First-principles data

Calculations on Cd<sub>2</sub>HgSeTe<sub>2</sub> (space group #36) with PET-OMat-S (machine-learned potential) yield a mean atomic volume of 34.4 Å3/atom. With DFT-PBEsol, we obtain for S at the O position (site 4 of 4) in BaRuO<sub>4</sub> (space group #14) (1 in 16) (remark: doubtful: the cell isn't fully relaxed) a calculated largest energy gap near the Fermi level of 0.877 eV and a calculated highest occupied to lowest unoccupied eigenvalue gap of 0.015 eV. Calculations on a neutral Sr vacancy in Sr<sub>2</sub>NH (strontium nitride hydride) (space group #166) (28-atom cell, from the pure elements) with SevenNet-l3i5 (machine-learned potential) yield a formation energy E<sub>f</sub> of 3.40 eV. With DFT-PBEsol, we obtain for a Pt<sub>5</sub>Ag(110) slab (space group #123) (3.9 Å film) a surface formation energy of 2.10 J m-2. With DFT (LDA), we obtain for Al at the Ge position (site 1 of 5) in ordered Sn<sub>0.25</sub>Ge<sub>0.75</sub>Se<sub>0.875</sub>Te<sub>0.125</sub> (space group #8) (1 in 12) (remark: doubtful) a net spin magnetic moment per cell of 0.008 μB and a max. atomic spin moment m<sub>s</sub> of 0.001 μB. With PET-OMat-S+D3(BJ) (machine-learned potential), we obtain for a BaPb<sub>2</sub>F<sub>5</sub>I(100) slab (space group #129) (12.0 Å film) a surface formation energy of 0.59 J m-2. Calculations on L12 MnNi<sub>3</sub> (space group #221) with PET-OMat-S (machine-learned potential) yield a longitudinal wave velocity of the polycrystalline aggregate of 5.917 km/s, a S-wave velocity of the polycrystalline material of 3.257 km/s and a Debye temperature (elastic) of 482.4 K. With DFT-PBEsol, we obtain for a TiTaPtAl<sub>3</sub>(110) slab (space group #38) (8.2 Å film) an electronic DOS in a window of about ±0.2 eV centered on the Fermi energy of 0.682 states/eV per atom. Calculations on a (001)-oriented slab of Y<sub>4</sub>Ga<sub>2</sub>N (about 15 Å thick (on the ordered crystal's own axes)) with DFT-PBEsol yield an electronic DOS in a window of about ±0.2 eV centered on the Fermi energy of 0.512 states/eV per atom. With DFT-r2SCAN, we obtain for a neutral P vacancy (site 2 of 3) in ordered AlP<sub>0.375</sub>As<sub>0.5</sub>Sb<sub>0.125</sub> (space group #6) (64-atom cell, from the pure elements) a formation energy E<sub>f</sub> of 4.28 eV. With DFT-PBEsol, we obtain for HfZr<sub>3</sub>NbN<sub>5</sub> (space group #107) a mean atomic volume of 11.5 Å3/atom. With AM05, we obtain for a neutral Al vacancy (site 2 of 6) in Ru<sub>3</sub>CuAl<sub>6</sub> (space group #38) (30-atom cell) an electronic DOS in a window of about ±0.4 eV centered on the Fermi energy of 0.368 states/eV per atom. Calculations on a neutral S vacancy in Pd3Tl2S2 (space group R-3m) (28-atom cell) with MVS yield an electronic DOS in a window of about ±0.4 eV centered on the Fermi energy of 0.514 states/eV per atom. With DFT-r2SCAN, we obtain for a neutral Cd vacancy (site 1 of 2) in ordered Cd<sub>0.75</sub>Zn<sub>0.25</sub>S<sub>0.5</sub>Se<sub>0.5</sub> (space group #35) (32-atom cell, from the pure elements) a formation energy E<sub>f</sub> of 4.04 eV. Calculations on a sheet of YInI6 (space group C2) (1 layer) with HSE06+D3 yield a calculated bandgap of 2.77 eV. Calculations on InMnF<sub>3</sub> (space group #40) with DFT-r2SCAN (remark: not the ground state) yield a conduction-band effective mass of 0.58 m_e.